{"formula": "calcium orthovanadate", "sg": "C2", "case": "at the lattice parameters of Sr3V2O8", "xc": "r2SCAN", "average electron effective mass [m0]": 2.67}
{"formula": "BSeS", "sg": "P-1", "xc": "LDA", "average electron effective mass [m0]": 2.02}
{"formula": "C18H14O2Se2", "sg": "P-1", "case": "+1.5% biaxial strain parallel to (010), zero out-of-plane strain", "xc": "r2SCAN+rVV10+SOC", "remark": "doubtful", "average electron effective mass [m0]": 1.23}
{"formula": "Cd2InSbO6", "sg": "R3", "case": "+2.25% uniaxial strain along [0001]", "xc": "r2SCAN", "average electron effective mass [m0]": 0.19}
{"formula": "CaGeSe2O8", "sg": "R-3m", "xc": "SCAN", "average electron effective mass [m0]": 0.47}
{"formula": "WAlO4", "sg": "C2/m", "xc": "PBEsol", "remark": "doubtful", "average electron effective mass [m0]": 3.38}
{"formula": "Mg4Cd4S7Se", "sg": "P3m1", "xc": "TASK", "average electron effective mass [m0]": 0.29}
{"formula": "C26H18N4Ni", "sg": "Cmc21", "case": "at 4.5 GPa", "xc": "LDA", "average electron effective mass [m0]": 1.90}
{"formula": "C16H16N2S4", "sg": "P-1", "xc": "optB88-vdW", "average electron effective mass [m0]": 4.08}
{"formula": "Pb4STe3", "sg": "R-3m", "case": "+3% biaxial strain in the (0001) plane", "xc": "r2SCAN", "average electron effective mass [m0]": 0.45}
{"formula": "SnPb2STe2", "sg": "C2/m", "case": "C2/m order", "xc": "r2SCAN", "remark": "doubtful: the gap is so narrow that the bands may be inverted", "average electron effective mass [m0]": 0.15}
{"formula": "LaSH", "sg": "P-6m2", "case": "pressurized to 6 GPa", "xc": "HSE06", "average electron effective mass [m0]": 0.33}